Relaxed structures from a DFT study of the reaction CH2* → CH* + H* (decomposition of an adsorbed fragment; the group's H moves to a surface Ge atom that is bonded to its site) bridging neighbouring atoms of two dimers in one row (Ge and Ge) on otherwise clean Ge(001)-2×1

They can include metastable forms and reference structures, such as a clean host or a free molecule. Learned potentials proposed many of the starting structures, and made any amorphous part.

A slab (CGe112H34), relaxed in r2SCAN+rVV10 with the first 64 atoms held:
147
Lattice="16.001 0 0 0 16.001 0 0 0 22.5" pbc="T T F"
H 2 0.829 6
H 6 0.829 6
H 10.001 0.829 6
H 14.001 0.829 6
H 2 3.171 6
H 6 3.171 6
H 10.001 3.171 6
H 14.001 3.171 6
H 2 4.829 6
H 6 4.829 6
H 10.001 4.829 6
H 14.001 4.829 6
H 2 7.171 6
H 6 7.171 6
H 10.001 7.171 6
H 14.001 7.171 6
H 2 8.83 6
H 6 8.83 6
H 10.001 8.83 6
H 14.001 8.83 6
H 2 11.172 6
H 6 11.172 6
H 10.001 11.172 6
H 14.001 11.172 6
H 2 12.83 6
H 6 12.83 6
H 10.001 12.83 6
H 14.001 12.83 6
H 2 15.172 6
H 6 15.172 6
H 10.001 15.172 6
H 14.001 15.172 6
Ge 2 2 7
Ge 6 2 7
Ge 10.001 2 7
Ge 14.001 2 7
Ge 2 6 7
Ge 6 6 7
Ge 10.001 6 7
Ge 14.001 6 7
Ge 2 10.001 7
Ge 6 10.001 7
Ge 10.001 10.001 7
Ge 14.001 10.001 7
Ge 2 14.001 7
Ge 6 14.001 7
Ge 10.001 14.001 7
Ge 14.001 14.001 7
Ge 0 2 8.414
Ge 4 2 8.414
Ge 8.001 2 8.414
Ge 12.001 2 8.414
Ge 0 6 8.414
Ge 4 6 8.414
Ge 8.001 6 8.414
Ge 12.001 6 8.414
Ge 0 10.001 8.414
Ge 4 10.001 8.414
Ge 8.001 10.001 8.414
Ge 12.001 10.001 8.414
Ge 0 14.001 8.414
Ge 4 14.001 8.414
Ge 8.001 14.001 8.414
Ge 12.001 14.001 8.414
Ge 7.95 0.001 9.824
Ge 12.032 0.009 9.815
Ge 15.953 0.001 9.817
Ge 4.048 3.994 9.817
Ge 7.977 3.997 9.816
Ge 12.054 4.002 9.828
Ge 15.973 4.003 9.827
Ge 3.995 7.993 9.817
Ge 7.966 8.001 9.827
Ge 12.002 8.009 9.838
Ge 15.923 8.002 9.827
Ge 4.061 11.999 9.823
Ge 7.992 12.003 9.821
Ge 12.062 11.999 9.827
Ge 15.981 11.999 9.827
Ge 4.028 15.996 9.83
Ge 9.992 0.044 11.13
Ge 2.022 3.998 11.141
Ge 10.008 4.033 11.143
Ge 1.955 7.998 11.147
Ge 2.03 12.001 11.141
Ge 10.028 12.048 11.146
Ge 1.98 15.997 11.145
Ge 9.972 8.089 11.199
Ge 13.992 0.009 11.314
Ge 6.018 3.955 11.31
Ge 14.019 4.019 11.343
Ge 5.972 7.969 11.285
Ge 13.962 8.011 11.347
Ge 6.034 11.984 11.321
Ge 14.027 11.988 11.341
Ge 5.991 15.965 11.341
Ge 2.008 1.999 12.528
Ge 10.025 2.035 12.544
Ge 1.993 5.994 12.536
Ge 10.083 6.041 12.524
Ge 1.987 10.003 12.53
Ge 2.018 13.997 12.538
Ge 10.035 14.062 12.498
Ge 10.028 10.114 12.604
Ge 5.958 5.963 12.741
Ge 5.948 9.947 12.736
Ge 6.006 1.967 12.798
Ge 14.018 2.003 12.781
Ge 13.971 6.013 12.818
Ge 13.953 10.003 12.833
Ge 6.031 13.959 12.816
Ge 14.027 14.013 12.761
Ge 8.093 1.745 14.141
Ge 0.098 1.866 14.124
Ge 3.914 2.105 14.126
Ge 11.948 2.133 14.137
Ge 3.907 5.841 14.135
Ge 8.05 5.782 14.065
Ge 0.077 6.125 14.128
Ge 8.018 9.735 14.06
Ge 0.071 9.863 14.126
Ge 3.898 10.103 14.123
Ge 3.932 13.843 14.14
Ge 11.955 13.882 14.081
Ge 0.097 14.124 14.122
Ge 8.177 14.08 14.079
Ge 11.891 5.99 14.188
Ge 11.863 10.018 14.21
Ge 9.119 3.788 14.921
Ge 0.985 3.998 14.917
Ge 9.188 7.733 14.874
Ge 3.008 7.972 14.914
Ge 0.979 11.988 14.916
Ge 3.02 15.972 14.914
Ge 11.049 15.996 14.901
Ge 9.174 12.174 15.238
Ge 3.381 3.971 15.749
Ge 11.475 4.026 15.74
Ge 0.624 7.993 15.739
Ge 11.505 7.988 15.712
Ge 3.375 11.975 15.745
Ge 11.584 12.034 15.74
Ge 8.662 15.914 15.747
Ge 0.63 15.992 15.737
C 7.929 10.807 15.775
H 6.906 11.155 15.913
H 8.263 10.183 16.602

A slab (CGe112H34), relaxed in r2SCAN+rVV10 with the first 64 atoms held:
147
Lattice="16.001 0 0 0 16.001 0 0 0 22.5" pbc="T T F"
H 2 0.829 6
H 6 0.829 6
H 10.001 0.829 6
H 14.001 0.829 6
H 2 3.171 6
H 6 3.171 6
H 10.001 3.171 6
H 14.001 3.171 6
H 2 4.829 6
H 6 4.829 6
H 10.001 4.829 6
H 14.001 4.829 6
H 2 7.171 6
H 6 7.171 6
H 10.001 7.171 6
H 14.001 7.171 6
H 2 8.83 6
H 6 8.83 6
H 10.001 8.83 6
H 14.001 8.83 6
H 2 11.172 6
H 6 11.172 6
H 10.001 11.172 6
H 14.001 11.172 6
H 2 12.83 6
H 6 12.83 6
H 10.001 12.83 6
H 14.001 12.83 6
H 2 15.172 6
H 6 15.172 6
H 10.001 15.172 6
H 14.001 15.172 6
Ge 2 2 7
Ge 6 2 7
Ge 10.001 2 7
Ge 14.001 2 7
Ge 2 6 7
Ge 6 6 7
Ge 10.001 6 7
Ge 14.001 6 7
Ge 2 10.001 7
Ge 6 10.001 7
Ge 10.001 10.001 7
Ge 14.001 10.001 7
Ge 2 14.001 7
Ge 6 14.001 7
Ge 10.001 14.001 7
Ge 14.001 14.001 7
Ge 0 2 8.414
Ge 4 2 8.414
Ge 8.001 2 8.414
Ge 12.001 2 8.414
Ge 0 6 8.414
Ge 4 6 8.414
Ge 8.001 6 8.414
Ge 12.001 6 8.414
Ge 0 10.001 8.414
Ge 4 10.001 8.414
Ge 8.001 10.001 8.414
Ge 12.001 10.001 8.414
Ge 0 14.001 8.414
Ge 4 14.001 8.414
Ge 8.001 14.001 8.414
Ge 12.001 14.001 8.414
Ge 15.938 0.002 9.824
Ge 4.068 4.006 9.834
Ge 7.99 4.004 9.83
Ge 12.043 4.009 9.839
Ge 15.977 4.003 9.829
Ge 3.972 7.99 9.793
Ge 7.95 8.002 9.816
Ge 12.032 7.991 9.805
Ge 15.932 7.999 9.821
Ge 4.055 12.005 9.818
Ge 7.993 11.999 9.818
Ge 12.064 12.005 9.819
Ge 15.99 12.004 9.818
Ge 4.031 15.996 9.842
Ge 7.951 15.999 9.837
Ge 12.001 15.998 9.837
Ge 2.028 3.998 11.143
Ge 1.955 7.995 11.148
Ge 10 7.989 11.116
Ge 2.031 12.004 11.144
Ge 10.031 12.023 11.138
Ge 1.971 15.999 11.144
Ge 10.009 4.026 11.186
Ge 5.929 7.955 11.246
Ge 9.966 15.98 11.193
Ge 13.97 0.016 11.328
Ge 6.046 3.998 11.349
Ge 14.017 4.017 11.34
Ge 13.974 8 11.329
Ge 6.03 12.017 11.31
Ge 14.037 12.018 11.318
Ge 5.998 15.977 11.365
Ge 1.998 1.999 12.533
Ge 9.99 2.008 12.548
Ge 1.986 5.995 12.539
Ge 2.005 10.001 12.527
Ge 10.161 10.003 12.462
Ge 2.004 14 12.54
Ge 10 6.044 12.58
Ge 9.977 13.975 12.594
Ge 5.883 9.948 12.66
Ge 6.014 1.995 12.813
Ge 13.986 2.016 12.798
Ge 5.991 6.033 12.795
Ge 13.968 6.013 12.812
Ge 14.033 10.017 12.764
Ge 14.001 14.018 12.78
Ge 6.045 13.965 12.855
Ge 8.091 9.696 13.685
Ge 0.082 1.881 14.123
Ge 3.912 2.125 14.126
Ge 11.898 2.165 14.141
Ge 3.905 5.866 14.128
Ge 0.067 6.139 14.134
Ge 0.098 9.883 14.122
Ge 3.902 10.116 14.143
Ge 11.961 10.099 14.1
Ge 3.918 13.862 14.133
Ge 11.931 13.886 14.126
Ge 0.082 14.143 14.126
Ge 8.104 1.917 14.153
Ge 11.871 5.974 14.155
Ge 8.066 6.332 14.178
Ge 8.138 13.969 14.254
Ge 11.021 0.016 14.916
Ge 0.978 4.011 14.914
Ge 8.99 4.124 14.95
Ge 2.994 7.984 14.919
Ge 0.981 12.016 14.92
Ge 3.015 15.995 14.915
Ge 9.167 11.804 15.229
Ge 11.398 8.081 15.336
C 8.21 10.126 15.605
Ge 0.623 0.011 15.738
Ge 3.373 3.995 15.741
Ge 11.37 4.066 15.723
Ge 0.608 8.011 15.744
Ge 11.596 11.968 15.724
Ge 3.377 12.002 15.751
Ge 8.651 15.993 15.761
Ge 8.922 8.224 15.865
H 7.202 10.246 16.006
H 12.07 8.096 16.725
